{"compound": "ordered SrBa1.5Ca0.5NSb", "space_group": "Fmmm, no. 69", "method": "r²SCAN", "Debye temperature from elastic constants [K]": 280.6}